Computed values

Compound  Method  Remark  Calculated Tauc optical gap [eV]  Refractive index at 633 nm
melt-quenched amorphous Hf0.79Y0.21O0.832N0.709  r²SCAN with HSE06's shift  a learned potential made the glass  3.126  2.418